formula	symmetry	functional	result
O12PtSr4Ti3	#83	r²SCAN	mh* (ab plane) 2.1 m_e
Ba3Nb2O18P4	#2	r²SCAN	hole effective mass at 41° from the normal to the ab plane 2.8 m_e; hole effective mass at 41 degrees from the crystallographic a direction 3.0 m_e; effective mass of holes at 20° to the b-axis 14 m_e
Ce2NiS4	#11	r²SCAN	magnetization 0.093 T; electron spin polarisation at εF 81 %
B6Si	#166	r²SCAN	ε2 at 0.5 eV excluding the intraband (Drude) term 20; ε2 at 0.75 eV excluding the intraband (Drude) term 11; ε2 at 1 eV excluding the intraband (Drude) term 11; ε2 at 1.25 eV excluding the intraband (Drude) term 11; ε2 at 1.5 eV excluding the intraband (Drude) term 7.3; ε2 at 2 eV excluding the intraband (Drude) term 5.3
Mg6AuIn2	P-62m	r²SCAN	reflectivity (450 nm) 79 %; reflectivity (550 nm) 77 %; reflectivity (633 nm) 78 %; reflectivity (650 nm) 79 %
Au3In2Zn2	#12	r²SCAN	NN Au–Zn separation 2.71 Å; NN Au–In separation 2.80 Å
KAgBiCl6	C2	r2SCAN+rVV10	hull distance 47 meV/atom; cohesive energy per atom 2.85 eV/atom; crystal density 3.49 g/cc; E_form (SOC) -1.188 eV/atom
CoIMnO6	#163	r2SCAN+U	absolute local spin moment on Mn including SOC 4.29 Bohr magnetons
Am4FeOS6	#186	r²SCAN	Drude plasma frequency 0.61 eV; square root of the mean-square Fermi velocity 0.57 ×10⁵ m/s; figure of merit ρ0λ 80.8 ×10⁻¹⁶ Ω m²; lowest plasma frequency ωp 0.58 eV; maximum plasma energy ħω_p 0.63 eV; best-axis ρλ 77.8 ×10⁻¹⁶ Ω m²
Ac2AgO6Sb	#12	HSE06	computed Eg^dir 2.76 eV; computed SOC-corrected band gap 2.72 eV; computed lowest direct bandgap including spin-orbit interaction 2.75 eV
Ba3P4Pd4	#12	r²SCAN	ε2 at 3 eV excluding the intraband (Drude) term 6.5; ε2 at 5 eV excluding the intraband (Drude) term 6.8
Ag2F2ITl	#11	r²SCAN	average Bader volume of Tl 29.0 Å^3; average Bader volume of Ag 19.8 Å^3; average Bader volume of I 36.9 Å^3; average Bader volume of F 13.8 Å^3
BaCo3H2O10V2	#166	r2SCAN+U	m*_DOS (electrons) 11 m_e; effective density of states at the conduction band edge at 300 K 9.7e+20 per cm³; spacing of the two lowest conduction bands in the spin channel of the CBM 0.00 eV; mh 8.6 m_e; DOS effective mass m*_DOS (holes) 7.8 m_e; NV (300 K) 5.5e+20 per cm³
I4OTaTl	#5	r2SCAN+rVV10	average Bader volume of Tl 29.4 Å^3; average Bader volume of Ta 12.5 Å^3; average Bader volume of O 14.7 Å^3; average Bader volume of I 41.7 Å^3
Ir4Sn4Sr3	#217	r²SCAN	K0 104 GPa
MnPt5Sc4	#123	r²SCAN	shear modulus 45.0 GPa; elastic modulus (E) 123 GPa; Poisson ratio (ν) 0.37; crystal density 11.7 g/cc; bulk modulus (K) 154 GPa; A^U 0.89
Ag3CoCl2F6	P-1	r2SCAN+U	NN Co–F separation 1.81 Å; NN Ag–F separation 2.12 Å; NN Ag–Cl separation 2.44 Å
ordered Ba0.5Ca0.5Au2	#191	r²SCAN	heat of formation -0.79 eV/atom
Ni2Pd3Cu4	C2/m	r²SCAN	heat of formation -0.01 eV/atom
Ga5Hf2Mo	#139	r²SCAN	ε2 at 3 eV excluding the intraband (Drude) term 18; ε2 at 5 eV excluding the intraband (Drude) term 10
AsLaS3	#11	r²SCAN	m*_DOS (electrons) 0.59 m_e; effective density of states at the conduction band edge at 300 K 1.1e+19 per cm³; energy separation to the next conduction band 0.39 eV; mh 0.76 m_e; DOS effective mass m*_DOS (holes) 1.5 m_e; NV (300 K) 4.7e+19 per cm³
C3H5N5O2	#15	HSE06	computed Eg^dir 4.55 eV; computed SOC-corrected band gap 4.55 eV
F5Mo	#15	r2SCAN+U+rVV10	m*_DOS (electrons) 11 m_e; effective density of states at the conduction band edge at 300 K 8.7e+20 per cm³; spacing of the two lowest conduction bands in the spin channel of the CBM 0.35 eV; ΔE from CBM to opposite-spin CBM 0.54 eV; mh 13 m_e; DOS effective mass m*_DOS (holes) 13 m_e
KLiPa2S6	R3	r2SCAN+rVV10	mh* (ab plane) 3.9 m_e; c-axis hole effective mass 2.0 m_e